According to r2SCAN meta-GGA, Pb2HgSn2Te5 in #99 (ε_biax = +2% in the (001) plane) (remark: doubtful: the k-mesh, or the interpolation on it, may be too coarse) has an a of 4.537 Å. According to DFT (PBE), IrPdGeSi in #31 has a ΔE_f of -0.46 eV atom⁻¹. At the optB88-vdW level, ordered Ta0.5Nb0.5As in #25 shows an atomic volume of 18.0 Å3/atom. According to DFT (PBEsol), ordered PtCoGe0.5Si1.5 in #6 (remark: doubtful: it includes the strain energy of another functional's geometry) has a ΔE_f of -0.62 eV atom⁻¹. According to r2SCAN meta-GGA, NiAl2 in #164 (ε_biax = +1.5% in the (0001) plane) has an electronic density of states near the Fermi level (within about 0.2 eV) of 0.399 states/eV per atom, a total energy per atom referenced to zero strain of 5.105 meV per atom and a mean in-plane normal stress in the tension-positive convention of 3.966 GPa. According to DFT (PBE), Ge4SSeTe2 in Pm (+3.38% shear strain between [100] and [010]) (remark: doubtful: the gap is so narrow that the bands may be inverted) has a harmonic mean of the directional hole effective masses of 0.193 m_0. According to DFT (PBE), Pb2HfTiO6 in P4/mmm (at 10 GPa) has an atomic volume of 12.7 Å3/atom. At the HSE06 hybrid DFT level, MgCuP in Pnma (+1% biaxial strain in the (100) plane) shows a computed direct band gap of 1.463 eV.